DFT results

gas-phase dissociative electron attachment e⁻ + HNEt2 → NHEt⁻ + C2H5, parent molecule: diethylamine by PBE0-D3(BJ)//ωB97X-D3(BJ) (remark: not checked against measurements) → thermochemical threshold energy at 0 K 2.90 eV
vapor-phase ligand metathesis of WCl6 with AlI3 giving WCl5I and AlClI2 by r2SCAN-D4//ωB97X-D3(BJ) (remark: not checked against measurements) → reaction enthalpy at 298 K 0.6 kJ/mol
layered hexagonal (held flat) AlN with Y on 16.7% of the cation sites, clamped to the wurtzite phase's (0001) plane at -2% biaxial strain, one quasi-random Al40Y8N48 cell by r2SCAN+rVV10 (remark: not checked against measurements) → energy relative to the wurtzite film 534.5 meV per formula unit
2H-AlN, pair made of a C-on-N substitution and a Ge-on-Al substitution, in its lowest form at each charge by DD-r2SCAN (remark: not checked against measurements) → lowest principal value of the elastic dipole (positive if it expands the crystal) (charge 0) 5.1 eV, middle principal value of the elastic dipole (positive if it expands the crystal) (charge 0) 5.4 eV, highest principal value of the elastic dipole (positive if it expands the crystal) (charge 0) 6.1 eV
gas-phase reaction LaCp2(NHtBu) → LaCp2 + NHtBu by PBE0-D3(BJ) (remark: not checked against measurements) → bond dissociation enthalpy at 298 K 350.9 kJ/mol, reaction entropy at 298 K and 1 bar 171 J/(mol K)
free-standing ZrO2 slab (parent phase: non-polar orthorhombic Pbcn, orientation: (101), cation layers: 7), indexed on a 5.0 × 5.6 × 5.2 Å cell, bare by r2SCAN+rVV10 (remark: not checked against measurements; the Pbcn crystal isn't quite a minimum) → effective coordination number in cation layer 7 (counted from the face with the higher vacuum level) 5.2
zinc-blende GaP (space group F-43m, No. 216), Co-on-Ga substitution, charge -1, 3 unpaired electrons, no free-carrier scattering, 1e20 defects/cm³ by r2SCAN + T-matrix and Boltzmann transport (remark: this method missed its lab check on dopants that give free carriers; the defect's scattering is probably a little low; leaves out scattering by the defect's spin or reorientation; the change in the bonds probably reaches beyond the atoms calculated) → lattice thermal conductivity at 200 K 134 W/(m K), lattice thermal conductivity at 400 K 62.7 W/(m K), lattice thermal conductivity at 600 K 39.1 W/(m K)
porous OSG (SiCOH) with CH3/Si = 2/3 (Si27C18O45H54 cell), reaction Si-O + HF → Si-F + H-O of one molecule with one Si-O bond, at one 1.62 Å bond picked for a low transition state, with the attacked Si bonded to 3 O and 1 C, and the leaving O to 2 Si at an angle of 136° to the bond by PBE0-D3(BJ) on r2SCAN+rVV10 geometries (remark: the same calculation in r2SCAN+rVV10 missed its lab check on reaction energies; the glass is a bond-switching model) → reaction energy (from the free gas and the empty glass, negative if favourable) -0.15 eV
Rh(CH2CHCHCH2)* → Rh* + CH2CHCHCH2* on the Rh(111) surface by r2SCAN+rVV10//rev-vdW-DF2 (remark: this method puts whole depositions too far uphill; the slab's lower magnetic state isn't used) → reaction energy (each species adsorbed separately) 0.11 eV
amorphous Ga-Zn-O with Ga:Zn = 1:2, Zn atom (bonded to 5 O; 3.62 Å from the defect) at interstitial H (charge -1; as H on metal; nearest metals Zn at 1.7 Å, Zn at 1.7 Å, Zn at 2.8 Å, Ga at 2.8 Å and Zn at 3.1 Å) by HSE06 on r2SCAN geometries (remark: such values missed their lab check; a learned potential made the glass; usually not the lowest form at this charge) → quadrupole coupling C_Q of ⁶⁷Zn -23.9 MHz
wurtzite Al0.67Sc0.33N(0001) sandwiched between short-circuited Ru(0001) electrodes, 6 cation planes thick, ordered alloy with zigzag chains of the rarer cation, hcp Ru strained to fit the film, abrupt single-domain model, at the interface that the polarization points away from by r2SCAN+rVV10 (remark: not checked against measurements) → distance from the film's outermost cations to the electrode's first plane 2.56 Å, buckling of the electrode's first plane 0.21 Å, Bader charge of the nearer half of the electrode 2.07 e/nm², mean Bader charge of the film's outermost N -1.92 e, greatest height of the film's N beyond its outermost cations 0.81 Å
the reaction CH2CHOH* → CH2COH* + H* on Ir(111) by optB88-vdW//rev-vdW-DF2 (remark: the same calculation in rev-vdW-DF2 missed its lab check) → activation barrier from the adsorbed reactant 0.41 eV, energy of the transition state relative to the gas-phase reactant -1.05 eV
Li2AuGa (space group F-43m), (111) top surface, current in that plane and perpendicular to [10-1], single crystal with fully diffuse surfaces by r2SCAN + a Boltzmann size-effect model (remark: not checked against measurements; its bulk resistivity comes from a calculation that missed its lab check) → thin-film resistivity at 295 K (5 nm thick) 17.1 μΩ cm, thin-film resistivity at 295 K (10 nm thick) 12.8 μΩ cm, thin-film resistivity at 295 K (20 nm thick) 10.5 μΩ cm
anatase (TiO2), Sr-on-Ti substitution, in the growth that favours it most, with chemical potentials relative to the elements of -6.16 eV for Sr and -7.8 eV for Ti by r2SCAN with HSE06 band edges (remark: not converged with the cell's size; not checked against measurements) → formation energy with Fermi level at valence band top (charge 0) 5.42 eV, formation energy with Fermi level at valence band top (charge -2) 8.38 eV, formation energy with Fermi level in mid gap 4.74 eV
gaseous tris(dimethylamino)(methyl)silane (SiMe(NMe2)3), C atom (bonded to 3 H and Si), isolated molecule by r2SCAN+rVV10 → bond length C-H 1.09 Å, bond length C-Si 1.87 Å
melt-quenched amorphous InGaZnO4 (quench rate 3 K/ps), O atom (bonded to 1 In, 2 Ga and 1 Zn; 3.79 Å from the defect) at an O vacancy holding one H (charge -1; as H on metal; the missing O was bonded to 2 Ga and 2 Zn; nearest metals Zn at 1.3 Å, Zn at 1.6 Å, Ga at 2.3 Å, In at 2.8 Å and Ga at 3.2 Å) by r2SCAN (remark: not checked against measurements; a learned potential made the glass; it may ionize in a larger cell; metals trap two of the electrons, and in HSE06 such forms are almost never as stable as charge +1; without the cell's charged background, about 0.2 eV higher per unit of positive charge; with the core hole its sign may differ) → initial-state O 1s binding-energy shift (relative to its element's mean in the defect-free film) 0.37 eV, initial-state O 1s binding-energy shift (relative to the same atom without the defect) 0.03 eV
amorphous Si3N4 with 4.3 NH2 and 4.3 NH per 100 Å² of surface, reaction N-H* + Ru(tmm)(CO)3 → N-Ru(CO)3(tmm·H)* (Ru(tmm)(CO)3 = tricarbonyl(trimethylenemethane)ruthenium) at a full inhibitor layer of methanesulfonic acid (bound by MeSO3H + NH2* → CH3SO3* + NH3; 3.4 per nm²), less one molecule per cell,, 1.16 nm² cell, gas at 10 Pa by transition-state theory on r2SCAN+rVV10 (remark: not checked against measurements; its edge-sharing tetrahedra may be unusually reactive; one patch of a glass that a learned potential made; the slab has a lower form; with estimated vibrations) → log10 of the prefactor of the reaction from the adsorbed state in s⁻¹ (250 °C) 13.2, log10 of the rate constant of the reaction from the adsorbed state in s⁻¹ (250 °C) -4.6
nitrided SiO2/Si(001), Si atom (bonded to 4 Si at 2.32 to 2.35 Å; 1.9 Å into the Si from the interface) in a stack by PBEsol ΔSCF on HSE06 geometries (remark: atoms' shifts narrowly missed their lab check; one small model of the interface; the frozen core made Si's shifts 12% too large in test molecules) → core-level Si 2p binding-energy shift (relative to the mean line inside the Si) -0.15 eV, initial-state part of the Si 2p shift (relative to the mean line inside the Si) -0.28 eV, final-state (screening) part of the Si 2p shift (relative to the mean line inside the Si) 0.13 eV
amorphous SiO2 with 4.1 OH per 100 Å² of surface, reaction O-H* + SiH3Cl → O-SiH2Cl* + H2, 1.45 nm² cell, gas at 10 Pa by transition-state theory on ωB97M-V//r2SCAN+rVV10 (remark: r2SCAN+rVV10 missed its lab check on sticking probabilities; one patch of a glass that a learned potential made; the slab has a lower form; with estimated vibrations) → log10 of the net rate per site in s⁻¹, ignoring competing reactions (150 °C) -8.8, log10 of the net rate per site in s⁻¹, ignoring competing reactions (250 °C) -7.0, log10 of the net rate per site in s⁻¹, ignoring competing reactions (350 °C) -5.8, log10 of the net rate per site in s⁻¹, ignoring competing reactions (450 °C) -4.9
zinc-blende AlP, Cr interstitial by HSE06 (remark: a lower state may be missing; a charge may not be stable; a further charge may be stable; this method missed its lab check) → highest stable charge 2 e
monoclinic (P21/c) HfO2 with In on 12.5% of the cation sites and Ta on 12.5% of the cation sites, stress-free, one quasi-random Hf24In4Ta4O64 cell by r2SCAN+rVV10 (remark: not checked against measurements) → Hill bulk modulus 176 GPa, Hill shear modulus 95 GPa
gas-phase reaction Zr(NMe2)3(OiPr) → Zr(NMe2)3(OH) + propene by r2SCAN-D4//PBE0-D3(BJ) (remark: not checked against measurements) → activation enthalpy at 298 K (one step) 247.0 kJ/mol
the reaction HCHO* → HCO* + H* on W(110) by rev-vdW-DF2 (remark: not checked against measurements) → reaction energy (each species adsorbed separately) -0.59 eV
pristine monoclinic HfO2(001), O atom (bonded to H and C, and to Hf of the surface; donating an H bond to O) of intact adsorbed acetylacetone (enol), coverage 0.95 per nm² by r2SCAN ΔSCF on r2SCAN+rVV10 geometries (remark: not checked against measurements; the surface is metastable, as it has a lower form; at best metastable, as a reacted form is lower; a bond of the surface opens) → core-level O 1s binding-energy shift (relative to O bonded to H and C in gaseous Hacac) -0.23 eV, initial-state part of the O 1s shift (relative to O bonded to H and C in gaseous Hacac) 1.05 eV, final-state (screening) part of the O 1s shift (relative to O bonded to H and C in gaseous Hacac) -1.28 eV
Pd single atom on defective free-standing 1H-MoSe2 monolayer with a four-atom vacancy (1 Mo + 3 neighbouring Se) cut from the upper side, where it lands from above, in a periodic sheet of 77 atoms by r2SCAN+rVV10 → highest filled level relative to the vacuum (on the atom's side) -5.35 eV, lowest empty level relative to the vacuum (on the atom's side) -4.90 eV
bare C54-TiSi2(001), full inhibitor layer of acetylacetone (enol) (bound by Hacac → C5H7O2* + H*), 1.57 nm² cell, 2.6 molecules per nm² by rev-vdW-DF2//r2SCAN+rVV10 (remark: r2SCAN+rVV10 missed its lab check on layers' densities and losses; the slab has a lower form) → mean reaction energy per molecule -2.73 eV, reaction energy of putting back the most weakly held molecule -2.70 eV
the reaction Ru(dmbd)* + O* → Ru(CH3C(CH2)C(CH2)CH2)* + OH* on Ru(10-15), dmbd: 2,3-dimethylbutadiene by r2SCAN+rVV10//rev-vdW-DF2 (remark: the same calculation in rev-vdW-DF2 missed its lab check) → activation barrier from the separately adsorbed reactants 1.52 eV
neutral Ca atom interacting with a neutral Ru atom in vacuum, lowest electronic state found, classical scattering by the repulsive part of the potential, Ca striking Ru at rest, by laboratory energy by scalar-relativistic r2SCAN (remark: not checked against measurements) → nuclear stopping cross section (at 140 eV) 212 eV Å², nuclear stopping cross section (at 419 eV) 406 eV Å², nuclear stopping cross section (at 1397 eV) 749 eV Å², nuclear stopping cross section (at 4190 eV) 1120 eV Å²
the gas-phase dissociative electron attachment e⁻ + ZnEt(OSiMe3) → Zn(OSiMe3)⁻ + C2H5 by B2GP-PLYP-D3(BJ)//ωB97X-D3(BJ) (remark: not checked against measurements) → thermochemical threshold energy at 0 K 1.05 eV
reaction Ta(Cp)* → Ta* + (Cp)* on N-terminated ε-TaN(10-11) by optB88-vdW//rev-vdW-DF2 (remark: this method puts whole depositions too far uphill) → reaction energy (each species adsorbed separately) 1.34 eV
4H-SiC (P63mc) with P on 2.08% of the Si sites (1.0×10²¹ cm⁻³), periodic array of neutral dopants, site beside 4 C (quasi-cubic), at the undoped r2SCAN lattice, site symmetry 3m, no spin-orbit coupling by HSE06 on r2SCAN geometries (remark: not checked against measurements; another form is close in energy, and other methods may prefer it) → Fermi level above the conduction band edge (undoped host with as many electrons in jellium) 0.334 eV
gas-phase electron-impact dissociative ionization Ru(C2H4)(CO)2 + e⁻ → C2H4⁺ + Ru(CO)2 + 2e⁻ by r2SCAN-D4//ωB97X-D3(BJ) (remark: not checked against measurements) → thermochemical threshold energy at 0 K 11.90 eV